{"formula": "amorphous Ta₀.₈B₀.₂O₂.₃/GaN interface", "xc": "r2SCAN with hybrid band edges", "remark": "a learned potential made the glass; this method failed a lab check: barrier for electrons", "conduction band offset Ec(Ta₀.₈B₀.₂O₂.₃) − Ec(GaN) [eV]": 1.483}
{"formula": "Fm-3m ScAs(100) on P4/mbm RbAlF4(001)", "xc": "r2SCAN+rVV10 with HSE06 band edges", "remark": "this method failed a lab check: a barrier's change between two metals on one substrate", "n-type SBH [eV]": 6.33, "p-type SBH [eV]": 3.33}
{"formula": "Ti₂N/O-terminated diamond(111)", "xc": "r2SCAN with HSE06 band edges", "remark": "this method failed its lab check", "n-type SBH [eV]": 3.16, "p-type SBH [eV]": 2.14}
{"formula": "VPt/3C-SiC(001)", "xc": "r2SCAN with HSE06 band edges", "remark": "this method failed its lab check", "n-type SBH [eV]": 0.75, "p-type SBH [eV]": 1.47}
{"formula": "amorphous SiO2/largely crystalline HfO2 with an oxide layer of 75% U and 25% Te", "xc": "DFT-r2SCAN", "remark": "a learned potential made the glass", "threshold voltage shift [V]": -0.305, "thickness added by the inserted layer [Å]": 4.033, "excess energy per cation over the crystalline oxide [eV]": 0.142}
{"formula": "Pm-3n V3Sn(111) on R3m InSe(0001)", "xc": "r2SCAN+rVV10", "remark": "this method failed a lab check: work of separation", "work of separation W_sep [J/m²]": 1.93}
{"formula": "FeCo(110) on top of rhombohedral BaTiO₃(112̄0)", "xc": "r2SCAN+rVV10", "shortest distance across the interface [Å]": 2.06, "interface dipole barrier [eV]": 1.42}
{"formula": "single-layer BiOBr supported on WSi₂(110)", "xc": "r2SCAN+rVV10", "unrelaxed work of separation W_sep [J/m²]": 0.511, "interfacial spacing [Å]": 2.969, "work function Φ of the contact [eV]": 4.325, "ΔE_vac on adding the sheet [eV]": -0.024}